orthorhombic HfZr$_{3}$O$_{8}$ (space group No. 21); MACE-MPA-0 (machine-learned potential); G$_{Hill}$: 35.01 GPa; Young's modulus (Voigt–Reuss–Hill average): 97.72 GPa; maximum zone-centre phonon frequency ω$_{max}$ of the modelled cell: 688.1 cm-1
CsMgCl3 (space group P63/mmc), (10-10) surface, 6.2 Å film; PBEsol; ionization potential: 6.22 eV
L1₂-ordered AgPt$_{3}$(111), 6.8 Å film; WC; density of states N(E) averaged over approximately E$_{F}$ ± 0.2 eV: 1.129 states/eV per atom
orthorhombic CaAg(001) (space group No. 63), 11.7 Å film; WC (remark: doubtful: it includes the strain energy of another functional's geometry); specific surface energy: 0.80 J/m2